Calculated properties

Crystal & Case & Method & Remark & E$_B$(Al 2p3/2) (adsorbate-free surface E$_{vac}$ = 0, calibrated to one experimental line) [eV] \\
\hline
NH$_2$/NH-terminated β-Si$_3$N$_4$(10$\bar{1}$0) with 4.5 NH$_2$ nm⁻² and 4.5 NH nm⁻² & Al atom (bonded to 2 C and Cl, and to N of the surface) of intact adsorbed AlMe2Cl, at a coverage of 0.76/nm² & PBEsol ΔSCF on r2SCAN+rVV10 geometries & its lab check passed, but had no case like this; its calibration, in a metal, may not carry over & 77.50 \\